First-principles data

Al (Fm-3m), cleavage through a sheet of Ni on Al sites in the (111) plane, 3.63 Ni per nm² or 1 per 4 primitive cells of the plane, neutral cell, cut between atomic planes 2.30 Å apart
functional: r2SCAN
rigid decohesion energy at an opening of 0.25 Å: 0.184 J/m^2
rigid decohesion energy at an opening of 0.45 Å: 0.478 J/m^2
rigid decohesion energy at an opening of 0.5 Å: 0.557 J/m^2
rigid decohesion energy at an opening of 0.65 Å: 0.793 J/m^2
rigid decohesion energy at an opening of 0.9 Å: 1.140 J/m^2
rigid decohesion energy at an opening of 1.4 Å: 1.601 J/m^2

Cu (Fm-3m), (111) cleavage with Cd replacing Cu atoms at the fracture plane, 4.52 Cd atoms/nm² (1 per 4 primitive surface cells), charge-neutral supercell, cleaved between atomic layers 2.06 Å apart
functional: r2SCAN
rigid decohesion energy at an opening of 0.25 Å: 0.240 J/m^2
rigid decohesion energy at an opening of 0.45 Å: 0.594 J/m^2
rigid decohesion energy at an opening of 0.65 Å: 0.964 J/m^2
rigid decohesion energy at an opening of 0.9 Å: 1.378 J/m^2
rigid decohesion energy at an opening of 1.4 Å: 1.974 J/m^2
rigid decohesion energy at an opening of 2.2 Å: 2.445 J/m^2